compound  space group  system  functional  remark  E_vac − EF [eV]
LaRhNiSnAs  P4/nmm  (100) surface, 6.4 Å film  r²SCAN  doubtful: the cell's symmetry or starting geometry may have kept it from a lower structure  3.90